tetragonal Al1 Na1 Si1 (No. 129) | r²SCAN | electronic density of states near the Fermi level (within about 0.4 eV) 0.104 states/eV per atom
cubic Nb1 O1 (No. 221), neutral interstitial H (H_i), 24 atoms per supercell | r²SCAN+rVV10 | electronic density of states near the Fermi level (within about 0.4 eV) 0.345 states/eV per atom